Computed values

Crystal, Space group, Theory, Result
Ru₂MnSn, "Cmcm, orthorhombic", r²SCAN, modulus of rigidity 103 GPa; Young's modulus 263 GPa
CeY2Nb3O12, C2/c, r²SCAN, E_f -3.43 eV atom⁻¹
Ge7As5, C2/m, r²SCAN, E_f -0.04 eV atom⁻¹
Rb₂HfO₃, "Cmcm, orthorhombic", r²SCAN, modulus of rigidity 22 GPa; Young's modulus 58 GPa